Simulation summary

Crystal; Space group; Case; Theory; Remark; Result
MoSi2; I4/mmm; Si self-interstitial (Si_{i}), non-split, open-site interstitial, lowest E_f of those found; PBEsol + dilute-defect thermodynamics with r2SCAN vibrations; "not checked against measurements; may not be converged with the cell's size"; "lg cd at thermal equilibrium, 400 °C, stoichiometric material, cd per lattice site -36.1; base-10 logarithm of the equilibrium number of defects per lattice site at 400 °C in off-stoichiometric material with 0.2 at.% excess molybdenum -46.2; base-10 logarithm of the equilibrium number of defects per lattice site at 400 °C in off-stoichiometric material with 0.2 at.% excess silicon -28.8"
LuSi; Cmcm; Lu on Si's site paired with interstitial Si, lowest such form found; RPBE + dilute-defect thermodynamics with r2SCAN vibrations; not checked against measurements; "lg cd at thermal equilibrium, 400 °C, stoichiometric material, cd per lattice site -42.6; base-10 logarithm of the equilibrium number of defects per lattice site at 400 °C in off-stoichiometric material with 0.2 at.% excess lutetium -31.8; base-10 logarithm of the equilibrium number of defects per lattice site at 400 °C in off-stoichiometric material with 0.2 at.% excess silicon -49.5"